Calculated properties

Compound & Symmetry & System & Functional & Result \\
\hline
(11-20)-oriented TiIrGe surface & P-6m2 & 4.2 Å thick & GGA-PBEsol & surface energy σ 2.05 J/m2 \\
Fe6NiPt & P4/mmm & - & LDA & calculated VBM–CBM gap 0.00 eV \\